Calculated properties

With HSE06-D3(BJ)//r2SCAN+rVV10, we obtain for the etch step (*Si)GeH2Cl + HF(g) → *SiH + GeH2ClF(g) (HF breaking the last Ge-Si back bond) on Si(111), with one H on each top Si atom (1.15 nm² cell) (remark: its k-points omit Γ, so the gap may be too wide) a lowest unoccupied orbital energy ε_LUMO of the slab relative to E_vac (post-step, any volatile product removed) of -3.42 eV.
Calculations on the reaction SiHOC(CH3)(CHC(CH3)(O))* → acac* + SiH* on Ru(0001) (acac: acetylacetonate) with rev-vdW-DF2 yield a d_TS(O-Si), breaking bond of 2.63 Å, a magnitude of the imaginary vibrational wavenumber at the saddle point, slab kept rigid of 90 cm⁻¹, a Q_ads^TS (Bader, net) of -0.47 e and an E_ZPE(TS) − E_ZPE(IS) of -0.03 eV.
Calculations on Si-Si bond cleavage in Si(OH)3-SiH3 (a cluster model of silicon) by HF2⁻ in aqueous solution (1 further explicit water, etchant at 1 mol/L, associative path) with DLPNO-CCSD(T)/CBS//B3LYP-D4 plus ωB97M-V/SMD solvation (remark: this method missed its lab check; with so few waters the separated reactants lie too high, so the etchant seems too reactive) yield a Gibbs free energy barrier at 25 °C (largest rise from the reactants or any preceding minimum) of 51.4 kJ mol⁻¹ and a log10 of the reaction rate per bond in 1/s from the Eyring equation at 25 °C with 1 M etchant of 3.8.
Calculations on diffusion of O atoms along the Σ5 (210) symmetric tilt grain boundary ([001] tilt axis) in bcc Mo with DFT-r2SCAN (remark: this method missed its lab check; the saddle lies below the minimum in this method, so it's no true barrier) yield a minimum activation energy over directions, referenced to bulk diffusion of 0.85 eV and a Q_gb − Q_v + E_seg (minimum over directions, E_seg < 0 for segregation) of -1.82 eV.
With HSE06-D3(BJ)//r2SCAN+rVV10, we obtain for the reaction O-MoO2Cl* + H2O → O-MoO2(OH)* + HCl (co-reactant's ligand exchange; following O-H* + MoO2Cl2 → O-MoO2Cl* + HCl; the grafted Mo is bonded to two O of the surface) on hydroxylated monoclinic HfO2(-111), with 2.3 terminal OH and 2.3 bridging OH per nm² (1.31 nm² cell) (remark: not checked against measurements) a binding energy before reaction (negative if bound) of -1.38 eV, an energy of reaction between isolated reactants and isolated products of 0.34 eV, an E_rxn with the gaseous product still adsorbed, relative to the separated reactants of 0.03 eV and a ΔE_des of the gaseous product of 0.31 eV.
With r2SCAN-D4//ωB97X-D3(BJ), we obtain for the reaction Si(SiCl3)Cl2(g) + e⁻ → SiCl2(g) + SiCl3⁻(g) (remark: not checked against measurements) an E_th (thermochemical, 0 K) of -1.03 eV.
With r2SCAN+rVV10, we obtain for the etch step *IrO + *O → IrO2(g) (the Ir is an adatom, and takes O from the terrace) on Ir(111) with a terrace O coverage of 3.9 nm⁻² (1.02 nm² surface cell) (remark: the open-shell product is less sure) a ZPE correction to the reaction energy toward the non-interacting products of -0.04 eV.
Calculations on the reaction Ti(CH3NCH2)(N(CH3)2)* → Ti(N(CH3)2)* + CH3NCH2* on Al-terminated Al3Ti(110) with harmonic transition-state theory on RPBE//rev-vdW-DF2 (remark: the program warned about an electronic state) yield a log10(k_f/s⁻¹) at 200 °C of -4.2, a log10(k_f/s⁻¹) at 300 °C of -1.3, a log10(k_f/s⁻¹) at 400 °C of 0.8 and a log10 of the reverse rate constant in s⁻¹ at 300 °C, per site at unit coverages of 11.3.
Calculations on the gas-phase dissociative electron attachment e⁻ + Hf(MeCp)(NMe2)2 → Hf(MeCp)(NMe2)⁻ + NMe2 with ωB97M-V//ωB97X-D3(BJ) (remark: not checked against measurements) yield an E_th (thermochemical, 0 K) of 3.62 eV.
Calculations on gaseous tBuI⁺ (doublet, cation of: tert-butyl iodide) with ωB97X-D3(BJ) yield a Hirshfeld spin population on the C atom not bonded to H of 0.00 and a Hirshfeld spin density on I of 0.96.
Calculations on substitutional silver on the indium site in InP (BTE-RTA, T = 300 K, q = -2, n_def = 1e20 cm⁻³, carrier-phonon scattering not included) with PBEsol (partly with r2SCAN force constants) + T-matrix and Boltzmann transport (remark: the same calculation in r2SCAN missed its lab check on dopants that give free carriers; the defect's scattering is probably a little low; the change in the bonds probably reaches beyond the atoms calculated) yield a ν at 50% cumulative κ_L of 1.2 THz and a mean free path below which phonons carry 50% of the heat of 440 nm.
With HSE06 ΔSCF, we obtain for a Zn atom (bonded to 4 O at 1.90 to 2.04 Å; 2.5 Å from the defect's centre; 2.0 Å into the amorphous InGaZn4O7 from the interface) at an O vacancy with added 2 H (charge +2; 0.1 Å into the amorphous InGaZn4O7 from the interface) in a stack of all-amorphous HfO2-on-InGaZn4O7 stack (remark: atoms' shifts narrowly missed their lab check; one small model of the interface; includes a wider rearrangement of the stack) a Zn 2p chemical shift from the average binding energy in the bulk-like region of the amorphous InGaZn4O7 in the absence of the defect of 0.03 eV.
Calculations on cleavage through a sheet of Si on Co sites in the (0001) plane of Co in P6_3/mmc, No. 194 (1 Si per 4 primitive in-plane unit cells (planar density 4.78 × 10¹⁴ cm⁻²), electrically neutral cell, cleaved between layers initially 1.98 Å apart, Si on the relaxed fracture surface) with DFT-PBEsol yield a WF (of the face with Si) of 4.96 eV.
With a collision-limit estimate on r2SCAN-D4//PBE0-D3(BJ), we obtain for the gas-phase reaction Sr(dmae)2 → Sr(dmae) + dmae (dmae: 2-dimethylaminoethoxo) (remark: not checked against measurements) a log10 k_∞ (s⁻¹), upper bound, 200 °C of -22.4, a log10 k_∞ (s⁻¹), upper bound, 300 °C of -14.9 and a log10 k_∞ (s⁻¹), upper bound, 400 °C of -9.6.
Calculations on a neutral N atom on Si's site in H-terminated 4H-SiC(000-1) (0.98 nm² supercell) with HSE06-D3(BJ)//r2SCAN+rVV10 (remark: includes a rearrangement of the surface; its k-points omit Γ, so the gap may be too wide; the dopant has lost some of that site's bonds) yield a calculated gap of the thin slab with its surface states (with N in the second atomic layer) of 2.04 eV, a highest occupied level of the slab (with N in the second atomic layer, relative to vacuum) of -3.58 eV, a lowest unoccupied level of the slab (with N in the second atomic layer, relative to vacuum) of -1.54 eV, a calculated gap of the thin slab with its surface states (with N in the fourth atomic layer) of 1.81 eV, a highest occupied level of the slab (with N in the fourth atomic layer, relative to vacuum) of -3.60 eV and a lowest unoccupied level of the slab (with N in the fourth atomic layer, relative to vacuum) of -1.79 eV.
Calculations on the gas-phase dissociative ionization e⁻ + EtSH → C2H5 + SH⁺ + 2 e⁻ (parent molecule: ethanethiol) with r2SCAN-D4//ωB97X-D3(BJ) (remark: not checked against measurements) yield an E_th (thermochemical, 0 K) of 13.25 eV.
Calculations on lanthanum- and gadolinium-doped Pca2_1 HfO2 with the two dopants on 3.12% and 3.12% of the cation sites respectively and 1.56% of the O sites vacant for charge compensation (zero pressure, one Hf30LaGdO63 SQS) with r2SCAN+rVV10 yield a mean La charge state from Bader partitioning, positive for electron loss of 2.12 e, a mean Hf charge state from Bader partitioning, positive for electron loss of 2.73 e, a mean Gd charge state from Bader partitioning, positive for electron loss of 2.21 e and a mean O charge state from Bader partitioning, positive for electron loss of -1.37 e.
With HSE06-D3(BJ)//r2SCAN+rVV10, we obtain for the reaction SiH4(g) → SiH3* + H* (dissociative adsorption) at the two atoms of one dimer (bare Ge and bare Ge) on clean Ge(001) 2×1 (2.56 nm² surface cell) (remark: not checked against measurements) a binding energy before reaction (negative if bound) of -0.48 eV and a reaction energy relative to the separated reactants of -1.60 eV.
With DFT-r2SCAN, we obtain for interstitial He at the I2 stacking fault on (0001) in Re in P6_3/mmc, No. 194 (remark: not checked against measurements) an E_seg at the most favorable fault site, negative for attraction to the fault of 0.050 eV and a ΔE_seg (most favorable site near the fault, negative = segregation favored) of 0.017 eV.
With B2GP-PLYP-D3(BJ)//ωB97X-D3(BJ), we obtain for the gas-phase EI fragmentation CF3CH=CHCF3 + e⁻ → [F]⁺ + CF3CHCHCF2 + 2e⁻ (parent molecule: (E)-1,1,1,4,4,4-hexafluoro-2-butene) (remark: this method's mean absolute error is over its lab check's limit) an E_th (thermochemical, 0 K) of 22.12 eV.
Calculations on one CH4 molecule in a-Si4O5N2 (at one cell's bottleneck, in a ring of 6 Si, 1 N and 5 O atoms, centred 1.97 Å from the nearest atom of the undisturbed glass, closest contact H to N 2.04 Å, at the transition state) with r2SCAN+rVV10 (remark: a learned potential made the glass) yield a 7th largest harmonic wavenumber of the guest species with the host immobilized of 1430 cm⁻¹, a 8th largest harmonic wavenumber of the guest species with the host immobilized of 1340 cm⁻¹, a 9th largest harmonic wavenumber of the guest species with the host immobilized of 1300 cm⁻¹, a 10th largest harmonic wavenumber of the guest species with the host immobilized of 690 cm⁻¹, a 11th largest harmonic wavenumber of the guest species with the host immobilized of 540 cm⁻¹ and a 12th largest harmonic wavenumber of the guest species with the host immobilized of 440 cm⁻¹.
Calculations on wurtzite-structure GaN with 8.33% of its cation sites occupied by B ((0001) film, equibiaxial strain +1%, one SQS realization (Ga44B4N48), lowest unconstrained path found for polarization switching in 48 f.u.) with HSE06 on r2SCAN+rVV10 geometries yield a calculated bandgap (at the transition state) of 3.12 eV.
Calculations on ML SnTe (structure type: SnS) (under +4% biaxial strain, relaxed from a polar initial structure) with DFT-PBEsol (remark: not checked against measurements) yield a 2D normal stress along the armchair axis (tension positive, compression negative) of 1.65 N/m and a 2D normal stress along the zigzag axis (tension positive, compression negative) of 2.14 N/m.
With DFT-r2SCAN, we obtain for substitutional manganese on the tin site in rutile SnO2 in P4_2/mnm, No. 136 (energetically preferred configuration in each charge state) (remark: the supercell may bias an open shell's anisotropy; not checked against measurements) a min eig(P_ij), elastic dipole tensor, q = -1, E_F − E_VBM = 0 (positive for expansion) of -7.9 eV, an intermediate principal value of the elastic dipole tensor (positive = expansive) for charge state -1, Fermi level at the VBM of -1.2 eV and a largest principal value of the elastic dipole tensor in charge state -1 with the Fermi level at the VBM (positive for lattice expansion) of -0.8 eV.